wurtzite AlN with 16.7% Ca and 16.7% Zr on the cation sublattice, (0001) film, +3% biaxial strain, one Al<sub>32</sub>Ca<sub>8</sub>Zr<sub>8</sub>N<sub>48</sub> SQS, single-domain by r2SCAN (remark: not checked against measurements) => piezoelectric tensor element e33 2.42 C/m², piezoelectric tensor element e31 -0.42 C/m², piezoelectric tensor element e15 -0.10 C/m², e<sub>31</sub>,f -1.87 C/m²
Pca2₁ ZrO<sub>2</sub> with 3.12% Ba on cation sites, compensated by vacancies on 1.56% of O sites, ε<sub>biax</sub> = +2%, (001) film, one Zr<sub>31</sub>BaO<sub>63</sub> SQS, monodomain, axes: 1 long, 3 along P (P = 0 in fluorite) by LDA (remark: not checked against measurements) => piezoelectric tensor element e33 -2.26 C/m², piezoelectric tensor element e31 -2.19 C/m², piezoelectric tensor element e32 -2.12 C/m², piezoelectric tensor element e15 -0.44 C/m², piezoelectric tensor element e24 0.55 C/m²
Pca2₁ Hf<sub>0.5</sub>Zr<sub>0.5</sub>O<sub>2</sub> with 9.38% Co on cation sites, compensated by vacancies on 4.69% of O sites, stress-free, one Zr<sub>15</sub>Hf<sub>14</sub>Co<sub>3</sub>O<sub>61</sub> SQS, monodomain, 1 = long axis, 3 = polarization direction with fluorite as the nonpolar reference by r2SCAN+rVV10 (remark: not checked against measurements) => piezoelectric tensor element e33 -0.96 C/m², piezoelectric tensor element e31 0.19 C/m², piezoelectric tensor element e32 -1.12 C/m², piezoelectric tensor element e15 0.27 C/m², piezoelectric tensor element e24 0.95 C/m²
wurtzite Ga<sub>0.75</sub>Sc<sub>0.25</sub>N with 25% Al on the cation sublattice, zero pressure, one Ga<sub>24</sub>Sc<sub>12</sub>Al<sub>12</sub>N<sub>48</sub> SQS, single-domain state by HSE06 (remark: not checked against measurements) => piezoelectric tensor element e33 1.72 C/m², piezoelectric tensor element e31 -0.56 C/m², piezoelectric tensor element e15 -0.26 C/m², e<sub>31</sub>,f -1.34 C/m²
wurtzite GaN with 4.17% Sb on the cation sublattice, zero pressure, one Ga<sub>46</sub>Sb<sub>2</sub>N<sub>48</sub> SQS, single-domain state by r2SCAN (remark: not checked against measurements; functionals disagree widely) => piezoelectric tensor element e33 0.21 C/m²
wurtzite GaN with 12.5% Li and 25% Hf on the cation sublattice, zero pressure, one Ga<sub>30</sub>Hf<sub>12</sub>Li<sub>6</sub>N<sub>48</sub> SQS, single-domain state by r2SCAN (remark: not checked against measurements) => piezoelectric tensor element e33 2.44 C/m², piezoelectric tensor element e31 -0.47 C/m², piezoelectric tensor element e15 -0.17 C/m², e<sub>31</sub>,f -2.03 C/m²
Si-doped polar orthorhombic HfO<sub>2</sub> (Pca2₁) with Si on 6.25% of cation sites, ε<sub>biax</sub> = 0%, (111) film, one Hf<sub>30</sub>Si<sub>2</sub>O<sub>64</sub> SQS, monodomain, axes: 1 long, 3 along P (P = 0 in fluorite) by r2SCAN+rVV10 (remark: not checked against measurements) => piezoelectric tensor element e33 -2.02 C/m², piezoelectric tensor element e31 -2.56 C/m², piezoelectric tensor element e32 -1.62 C/m², piezoelectric tensor element e15 -0.62 C/m², piezoelectric tensor element e24 0.70 C/m²
wurtzite Al<sub>0.67</sub>Sc<sub>0.33</sub>N with 8.33% La on the cation sublattice, zero pressure, one Al<sub>28</sub>Sc<sub>16</sub>La<sub>4</sub>N<sub>48</sub> SQS, single-domain state by r2SCAN+rVV10 (remark: not checked against measurements) => piezoelectric tensor element e33 2.40 C/m², piezoelectric tensor element e31 -0.63 C/m², piezoelectric tensor element e15 -0.43 C/m², e<sub>31</sub>,f -1.99 C/m²
wurtzite AlN with Zn on 8.33% of the cation sites and Si on 8.33% of the cation sites, (0001) film at 0% biaxial strain, one quasi-random Al40Zn4Si4N48 cell, single domain by r2SCAN (remark: not checked against measurements) => piezoelectric tensor element e33 1.34 C/m², piezoelectric tensor element e31 -0.55 C/m², piezoelectric tensor element e15 -0.30 C/m², e<sub>31</sub>,f -0.92 C/m²
wurtzite AlN with 37.5% Sc on the cation sublattice, zero pressure, one Al<sub>30</sub>Sc<sub>18</sub>N<sub>48</sub> SQS, single-domain state by HSE06 => piezoelectric tensor element e33 2.60 C/m², piezoelectric tensor element e31 -0.74 C/m², piezoelectric tensor element e15 -0.23 C/m², e<sub>31</sub>,f -2.60 C/m²
wurtzite ZnO with 75% Mg on the cation sublattice, zero pressure, one Mg<sub>36</sub>Zn<sub>12</sub>O<sub>48</sub> SQS, single-domain state by r2SCAN (remark: not checked against measurements) => piezoelectric tensor element e33 1.66 C/m², piezoelectric tensor element e31 -0.66 C/m², piezoelectric tensor element e15 -0.41 C/m², e<sub>31</sub>,f -1.71 C/m²
wurtzite AlN with Zn on 8.33% of the cation sites and V on 4.17% of the cation sites, stress-free, one quasi-random Al42Zn4V2N48 cell, single domain by r2SCAN+rVV10 (remark: not checked against measurements) => piezoelectric tensor element e33 1.41 C/m², piezoelectric tensor element e31 -0.55 C/m², piezoelectric tensor element e15 -0.28 C/m², e<sub>31</sub>,f -0.98 C/m²
polar orthorhombic (Pca21) HfO2, (011) film at 0% biaxial strain, single domain, axis 1 the long one and 3 along the polarization as counted from fluorite by r2SCAN (remark: not checked against measurements) => piezoelectric tensor element e33 -1.28 C/m², piezoelectric tensor element e31 -1.81 C/m², piezoelectric tensor element e32 -1.45 C/m², piezoelectric tensor element e15 -0.29 C/m², piezoelectric tensor element e24 0.63 C/m²
wurtzite Al<sub>0.75</sub>Sc<sub>0.25</sub>N doped with Ca on 18.8% of cation sites and charge-compensated by vacancies on 6.25% of the N sites, zero pressure, one Al<sub>27</sub>Sc<sub>12</sub>Ca<sub>9</sub>N<sub>45</sub> SQS, single-domain state by r2SCAN+rVV10 (remark: not checked against measurements) => piezoelectric tensor element e33 2.76 C/m², piezoelectric tensor element e31 -0.47 C/m², piezoelectric tensor element e15 -0.20 C/m², e<sub>31</sub>,f -2.47 C/m²
polar orthorhombic (Pca2_1) ZrO<sub>2</sub>, Si on 3.12% of cation sites, uncompensated O vacancies on 3.12% of O sites, stress-free, one Zr<sub>31</sub>SiO<sub>62</sub> SQS, monodomain, 1 = long axis, 3 = polarization direction with fluorite as the nonpolar reference by r2SCAN+rVV10 (remark: not checked against measurements) => piezoelectric tensor element e33 -2.01 C/m², piezoelectric tensor element e31 -1.37 C/m², piezoelectric tensor element e32 -1.51 C/m², piezoelectric tensor element e15 -0.19 C/m², piezoelectric tensor element e24 0.87 C/m²
wurtzite AlN with 4.17% Be and 4.17% Si on the cation sublattice, zero pressure, one Al<sub>44</sub>Be<sub>2</sub>Si<sub>2</sub>N<sub>48</sub> SQS, single-domain state by r2SCAN (remark: not checked against measurements) => piezoelectric tensor element e33 1.42 C/m², piezoelectric tensor element e31 -0.54 C/m², piezoelectric tensor element e15 -0.26 C/m², e<sub>31</sub>,f -0.93 C/m²
wurtzite ZnO with 33.3% Ca on the cation sublattice, zero pressure, one Zn<sub>32</sub>Ca<sub>16</sub>O<sub>48</sub> SQS, single-domain state by PBEsol (remark: not checked against measurements) => piezoelectric tensor element e33 1.82 C/m², piezoelectric tensor element e31 -0.62 C/m², piezoelectric tensor element e15 -0.40 C/m², e<sub>31</sub>,f -2.09 C/m²
wurtzite GaN with Be on 8.33% of the cation sites and Ge on 8.33% of the cation sites, stress-free, one quasi-random Ga40Be4Ge4N48 cell, single domain by r2SCAN+rVV10 (remark: not checked against measurements) => piezoelectric tensor element e33 0.67 C/m², piezoelectric tensor element e31 -0.40 C/m², piezoelectric tensor element e15 -0.26 C/m², e<sub>31</sub>,f -0.56 C/m²
Pca2₁ Hf<sub>0.5</sub>Zr<sub>0.5</sub>O<sub>2</sub> with 3.12% Co on cation sites, compensated by vacancies on 1.56% of O sites, stress-free, one Zr<sub>16</sub>Hf<sub>15</sub>CoO<sub>63</sub> SQS, monodomain, 1 = long axis, 3 = polarization direction with fluorite as the nonpolar reference by LDA (remark: not checked against measurements; the gap is narrow, which makes responses unsure) => piezoelectric tensor element e33 -1.57 C/m², piezoelectric tensor element e31 -1.17 C/m², piezoelectric tensor element e32 -1.60 C/m², piezoelectric tensor element e15 -0.17 C/m², piezoelectric tensor element e24 0.72 C/m²
wurtzite Al0.83Sc0.17N with Lu on 16.7% of the cation sites, stress-free, one quasi-random Al32Sc8Lu8N48 cell, single domain by PBEsol (remark: not checked against measurements) => piezoelectric tensor element e33 2.40 C/m², piezoelectric tensor element e31 -0.74 C/m², piezoelectric tensor element e15 -0.29 C/m², e<sub>31</sub>,f -2.27 C/m²
Pca2₁ Hf<sub>0.5</sub>Zr<sub>0.5</sub>O<sub>2</sub> with 12.5% Sc on cation sites, compensated by vacancies on 3.12% of O sites, ε<sub>biax</sub> = -2%, (001) film, one Hf<sub>14</sub>Zr<sub>14</sub>Sc<sub>4</sub>O<sub>62</sub> SQS, monodomain, axes: 1 long, 3 along P (P = 0 in fluorite) by PBEsol (remark: not checked against measurements; the polar phase is strongly distorted; functionals disagree widely) => piezoelectric tensor element e33 0.86 C/m²
wurtzite-type GaN with Sc substituting 16.7% of the cations in c-axis-oriented columns, σ = 0, Ga<sub>40</sub>Sc<sub>8</sub>N<sub>48</sub> supercell, monodomain by PBEsol (remark: not checked against measurements) => piezoelectric tensor element e33 1.17 C/m², piezoelectric tensor element e31 -0.47 C/m², piezoelectric tensor element e15 -0.28 C/m², e<sub>31</sub>,f -0.89 C/m²
polar orthorhombic (Pca21) ZrO2 with Gd on 12.5% of the cation sites and Ta on 12.5% of the cation sites, stress-free, one quasi-random Zr24Gd4Ta4O64 cell, single domain, axis 1 the long one and 3 along the polarization as counted from fluorite by r2SCAN+rVV10 (remark: not checked against measurements) => piezoelectric tensor element e33 -2.14 C/m², piezoelectric tensor element e31 -2.20 C/m², piezoelectric tensor element e32 -2.06 C/m², piezoelectric tensor element e15 -0.31 C/m², piezoelectric tensor element e24 0.79 C/m²
Pca2₁ HfO<sub>2</sub> with 12.5% Sc on cation sites and 6.25% F on anion sites, stress-free, one Hf<sub>28</sub>Sc<sub>4</sub>O<sub>60</sub>F<sub>4</sub> SQS, monodomain, 1 = long axis, 3 = polarization direction with fluorite as the nonpolar reference by HSE06 (remark: not checked against measurements) => piezoelectric tensor element e33 -1.11 C/m², piezoelectric tensor element e31 -1.78 C/m², piezoelectric tensor element e32 -1.36 C/m², piezoelectric tensor element e15 -0.36 C/m², piezoelectric tensor element e24 0.41 C/m²